formula; space group; case; method; energy relative to the unstrained cell [meV/atom]; mean in-plane stress, positive in tension [GPa]
rock-salt ZrN; Fm-3m; -1.6% biaxial strain in the (111) plane; MACE-MPA-0 (machine-learned potential); 7.966; -6.626